First-principles data

bare TiN(100), reaction TaCl5 → TaCl4* + Cl* (dissociative adsorption), 1.16 nm² cell by rev-vdW-DF2//r2SCAN+rVV10 (remark: r2SCAN+rVV10 missed its lab check on barriers) -> ΔE‡ (from the adsorbed state) 1.03 eV, transition-state energy relative to the separated reactants -3.05 eV, reverse barrier 0.97 eV
amorphous oxide of In and Ga in the atomic ratio 3:1, O atom (bonded to 3 In; 3.43 Å from the defect) at interstitial H (charge +1; as a hydroxyl; nearest metals In at 2.7 Å, In at 2.7 Å, In at 2.8 Å, In at 2.9 Å and In at 3.0 Å) by r2SCAN (remark: such values missed their lab check; a learned potential made the glass; includes a lasting rearrangement of the glass) -> ¹⁷O NMR quadrupolar coupling parameter C_Q 5.95 MHz, EFG asymmetry parameter η 0.24
amorphous In-Ga-Zn oxide (In:Ga:Zn = 5:1:6), Ga atom (bonded to 4 O; 2.95 Å from the defect) at interstitial H (charge -1; as a hydroxyl; nearest metals Zn at 2.3 Å, Zn at 2.4 Å, Zn at 2.5 Å, In at 2.9 Å and Zn at 2.9 Å) by r2SCAN (remark: not checked against measurements; a learned potential made the glass; it may ionize in a larger cell; metals trap two of the electrons, and in HSE06 such forms are almost never as stable as charge +1; includes a lasting rearrangement of the glass; without the cell's charged background, about 0.2 eV higher per unit of positive charge; with the core hole its sign may differ) -> initial-state ΔBE(Ga 1s) vs. the Ga mean in the defect-free film 0.24 eV, initial-state gallium 1s core-electron binding energy minus that of the same atom without the defect -0.15 eV
amorphous In-Zn oxide (In:Zn = 1:3), Zn atom (bonded to 4 O; 2.64 Å from the defect) at an O vacancy (charge 0; the missing O was bonded to 2 In and 1 Zn; nearest metals In at 2.0 Å, In at 2.1 Å, Zn at 2.6 Å, Zn at 2.8 Å and Zn at 3.4 Å) by LAK on r2SCAN geometries (remark: such values missed their lab check; a learned potential made the glass; it may ionize in a larger cell) -> ⁶⁷Zn quadrupolar coupling constant C_Q 32.8 MHz
hydroxylated α-Al₂O₃(0001) surface (15.3 bridging OH/nm²), etch step *Al + *OH + HF(g) + H2O(g) → *Al-F + H2O(g) + H2O(g) (HF turning OH into H2O, with H2O as the proton's relay), lateral cell area of 1.37 nm² by ωB97M-V//r2SCAN+rVV10 (remark: not checked against measurements; a surface atom is also pulled from its site) -> reaction energy from the separated reactants to the separated products 1.95 eV, reaction energy from the separated reactants to the adsorbed products, before desorption -0.03 eV
HfZrO₄ (HZO) (Pc, monoclinic), Hᵢ-W_Hf complex, N↑ − N↓ equivalent to 2 μB at q = +1 and 1 μB at q = 0, higher-lying local minimum at q = +1 by r2SCAN (remark: a lower electronic state was found; the host also self-traps holes; such energies were too low in their lab check) -> E_em for hole capture at q = 0 (vertical, if radiative) 0.06 eV
Si (silicon) (Fd3̄m, cubic), Hf substituting for Si at the interstitial-type Frank partial, Burgers vector 1/3⟨111⟩, line along ⟨110⟩, fault plane (111), core structure: 5/7 ring, with every atom fourfold, one defect per 15.4 Å of line by HSE06 on r2SCAN geometries (remark: the same calculation in r2SCAN missed its lab check) -> defect–dislocation binding energy for q = 0, positive for attraction 2.15 eV
bixbyite indium(III) oxide (Ia3̄, cubic), Zn_In-Ti_In complex, charge 0, on the In site with 6 O at 2.18 Å and the In site with 6 O at 2.13 to 2.23 Å, atom: Ti with 6 O at 1.86 to 2.14 Å, part of the defect by HSE06 ΔSCF on r2SCAN geometries (remark: such values missed their lab check, which had only other elements) -> Ti 2p core-level binding energy shift relative to substitutional Ti on the In site in charge state +1 -0.42 eV
cubic boron arsenide (F4̄3m, cubic), point defect Rh_B by r2SCAN with HSE06 band edges + a polaron self-interaction correction (remark: less sure for a partly filled d or f shell; may be too deep) -> donor level (+1/0) above E_v 0.76 eV, donor ionization energy (+1/0) 1.07 eV
ordered monolayer of NbOI₂-type TaOClBr with alternating Cl and Br bridges whose metals pair up across Cl, zero polar displacement, variable-cell relaxed by r2SCAN+rVV10 (remark: not checked against measurements; it has no polar well) -> energy difference ΔE (this structure minus the polar one) 0.0 meV per 8-atom cell
dissociation of AlH(CH₃)₂* into AlH(CH₃)* and CH₃* on the Al-terminated RuAl(100) slab precovered by PF₃ at 1.9 per nm², simulation cell of 1.07 nm² in the surface plane by harmonic transition-state theory on rev-vdW-DF2 (remark: this method missed its lab check on clean surfaces' barriers; it may split as it lands) -> log10(k_f/s⁻¹) at 200 °C 5.0, log10(k_f/s⁻¹) at 300 °C 6.5, log10(k_f/s⁻¹) at 400 °C 7.5
AlH(CH₃) on Al/Ir-terminated IrAl(110) with 3.9 preadsorbed Al atoms/nm², simulation cell of 1.02 nm² in the surface plane by RPBE//rev-vdW-DF2 (remark: the same calculation in rev-vdW-DF2 missed its lab check on clean surfaces; an adsorbed state may be short-lived; a bond is so stretched that an adsorbate may be little more than its pieces; the clean surface was searched harder than the layer) -> change in E_ads with respect to the pristine surface (positive = less strongly bound) 1.17 eV
TaN (P-6m2), K migration by the vacancy mechanism, on Ta's site, paired with a vacancy of Ta, rich limits set by the pure elements or spontaneous vacancies, ignoring other compounds by r2SCAN (remark: this method missed its lab check; a structure wasn't relaxed in its final electronic state; diffusion in real samples may be far faster) -> Q with thermal equilibrium vacancies (Ta-rich limit) 6.57 eV, Q with thermal equilibrium vacancies (N-rich limit) 3.91 eV
fluorinated bixbyite Y₂O₃(111) slab with 3.1 bridge-site F atoms per nm² of surface, Mo atom (in ClMoO2; bonded to 2 O and Cl, and to O of the surface) of reacted MoO2Cl2 (split into ClMoO2 (on O and Y) and Cl (on Y)), adsorbed at a surface density of 0.52 × 10¹⁴ per cm² by r2SCAN on r2SCAN+rVV10 geometries (remark: other products may be lower) -> Bader charge on Mo in the ground state 2.52 e
the gas-phase dissociative electron attachment e⁻ + SnMe3(NHMe) → SnMe2(NHMe) + CH3⁻ by CCSD(T)//ωB97X-D3(BJ) (remark: not checked against measurements) -> thermodynamic threshold (T = 0 K) 2.82 eV
Pd3 cluster on Ti(0001), most stable configuration found, no reaction with the surface by r2SCAN+rVV10 (remark: this method missed its lab check; the slab's magnetism may be an artefact) -> island binding energy per atom with respect to well-separated adatoms (> 0 if bound) 0.19 eV, ΔE for detaching one adatom to infinite separation on the surface 0.32 eV, binding energy per atom relative to free atoms (positive = bound) 5.17 eV
(0001) surface of β-Si₃N₄ bearing 6.0 NH₂ and 6.0 NH per square nanometer, band of the antisymmetric N-H stretch of hydrogen-bonded NH2 bonded to Hf and Si (one mode per cell) at the reacting site after the step N-H* + HfCl4 → N-HfCl3* + HCl, lateral cell size 1.5 nm² by PBEsol (remark: the product may have lower forms) -> d_avg of the bonds involved in the stretching mode 1.034 Å
MFM capacitor of tetragonal (P4mm) PbZr₀.₅Ti₀.₅O₃ (001) with its VN(001) top and bottom electrodes shorted, 17 cation planes thick, ending in PbO, ordered alloy, rock-salt VN strained to fit the film, abrupt single-domain model by PBEsol on r2SCAN+rVV10 geometries (remark: the same calculation in HSE06 missed its lab check; carriers spilled into the film in r2SCAN+rVV10, so barriers and fields reflect a pinned band edge, not the interface) -> electron Schottky barrier height with polarization pointing away from the interface -0.13 eV, electron barrier Φ_e at the interface with positive bound polarization charge 0.43 eV, p-type Schottky barrier with polarisation pointing away from the interface 2.52 eV, Φ_p (P pointing toward the interface) 1.96 eV
entrance-channel complex of the gas-phase IrH(PF₃)₃ + HI → IrH₂I(PF₃)₃ oxidative addition, total electron spin 0 by PW6B95-D3(BJ)//ωB97X-D3(BJ) (remark: not checked against measurements) -> ΔH_298 with respect to the isolated reactants -45.1 kJ/mol
4H-silicon carbide, vanadium substituting for Si paired with S substituting for C, 4H polytype, charge +2, spin 1/2, on the quasi-cubic site of C and the quasi-cubic site of Si, about Cs symmetry, nucleus: S with 3 Si at 2.19 to 2.20 Å and 1 V at 2.38 Å, part of the defect, 2.38 Å from the atom with the most spin by DD-PBE0 on HSE06 geometries -> ³³S NQCC 4.09 MHz, spin density integrated over the atom's Voronoi cell 0.005 electrons
amorphous HfO2 on amorphous In2O3, O atom (bonded to 3 Hf at 2.15 to 2.60 Å and 1 In at 2.18 Å; 2.3 Å from the defect's centre; 0.4 Å into the amorphous HfO2 from the interface) at an O vacancy (charge +2; at the interface) in a stack by r2SCAN ΔSCF on HSE06 geometries (remark: atoms' shifts narrowly missed their lab check; one small model of the interface; includes a wider rearrangement of the stack) -> O 1s binding energy shift with respect to the same atom without the defect 0.59 eV
clean monoclinic HfO₂(001) surface, Mo atom (bonded to 6 F, and to O of the surface) of intact adsorbed MoF6, adsorbed at a surface density of 0.95 × 10¹⁴ per cm² by r2SCAN on r2SCAN+rVV10 geometries (remark: the surface is metastable, as it has a lower form; partly dissociated, with a bond stretched by over 18%; at best metastable, as a reacted form is lower; a bond of the surface opens; less sure, as electrons probably drifted into a level that the hole pulls down) -> final-state Bader charge of Mo, including the core-hole charge 2.72 e, change in adsorbate Bader electron population from the ground state to the core-hole state (overestimates electron transfer) 0.75
Mg in place of one Ti atom 4.5 Å below the Si-terminated C49-TiSi2(021) surface, axes a < c < b by BEEF-vdW on rescaled rev-vdW-DF2 geometries (remark: the same calculation in rev-vdW-DF2 missed its lab check on pure metals; the real surface would probably be partly covered by its own adatoms) -> formation energy of substitutional Mg on the Ti site (referenced to the elemental solids) 2.92 eV
bulk solid phase of CrF₃ (R-3c), etch reaction CrF3(s) + HCl(g) → CrF2Cl(g) + HF(g) by r2SCAN+rVV10 -> ΔE_rxn per atom removed (overall reaction) 3.60 eV